Simulation summary

At the HSE06 level, orthorhombic KBa2BiO5 (space group Immm, orthorhombic) ((010) in-plane biaxial strain of -1.5%) shows a conduction-band effective mass of 0.67 m0.
At the PBEsol+DMFT level, Ni5GaP (space group P4/mmm) (-1.6% biaxial strain in the (100) plane) shows a largest persistent d-electron local moment in the paramagnet of 0.030 μB, a maximum instantaneous local moment of a d shell of 0.991 μB and a mass enhancement m*/m of 1.318.
According to HSE06, CoGaAl2 (space group Cmcm) has a formation energy from the elements of -0.19 eV atom⁻¹.
According to r²SCAN, tetragonal Mn2AlPt (space group P4/mmm, tetragonal) (remark: not the ground state) has a formation energy from the elements of -0.62 eV atom⁻¹.
At the HSE06+D3(BJ) level, ZrSe3 (space group Cmcm) (at 1 GPa) shows a calculated lowest direct band-gap energy E_dir of 1.240 eV.
At the rev-vdW-DF2 level, Bi2Sb2STe5 (space group P2/m) (+1.5% biaxial strain in the (001) plane) shows an average volume per atom of 32.8 Å^3/atom.
According to rMS-RPBEl, hexagonal K2Au (space group P6/mmm, hexagonal) has a calculated bandgap energy of 0.00 eV.
According to PBEsol, orthorhombic Ba2HgS3 (space group Pnma, orthorhombic) has a m_h* (harmonic average over directions) of 0.661 m0.